RbKCu4Cl4I2 [#6], +4.5% biaxial strain parallel to (100) | r2SCAN meta-GGA | strain-induced change in total energy 4.779 meV per atom | average in-plane normal stress (+ tensile, − compressive) 0.597 GPa
Ru5Rh [C2/m], +2.4% biaxial strain in the (001) plane, other dimensions held | r2SCAN meta-GGA (remark: doubtful) | strain-induced change in total energy 35.26 meV per atom
Cd5S3Te2 [Imm2], +0.75% biaxial strain in the (010) plane | PET-OMat-S (machine-learned potential) | strain-induced change in total energy 0.820 meV per atom | average in-plane normal stress (+ tensile, − compressive) 0.575 GPa
PdHF6 [#12], +1.5% biaxial strain parallel to (001) | rev-vdW-DF2 | strain-induced change in total energy -0.472 meV per atom | average in-plane normal stress (+ tensile, − compressive) 0.501 GPa